DFT results

transition-state theory on rev-vdW-DF2//r²SCAN+rVV10 gives the reaction C3H8ClSi* + H2O → SiMe3Cl + OH* at a full inhibitor layer of chlorotrimethylsilane (bound by SiMe3Cl → SiC3H8Cl* + ½ H2; 2.5 per nm²) on bare Ru(0001) surface (1.57 nm² surface unit cell, gas-phase pressure of 10 Pa) (remark: r2SCAN+rVV10 missed its lab check on layers' densities and losses; a barrierless path may exist; a higher saddle may lie on the way; includes a rearrangement of the surface; other bonds change too; some of the layer's molecules broke further as it was packed; the loss may only thin the layer) a log10 of the net rate per site in s⁻¹ at 150 °C, ignoring competing reactions of 1.4, a log10 of the net rate per site in s⁻¹ at 250 °C, ignoring competing reactions of 1.3, a log10 of the net rate per site in s⁻¹ at 350 °C, ignoring competing reactions of 1.2 and a log10 of the net rate per site in s⁻¹ at 450 °C, ignoring competing reactions of 1.2.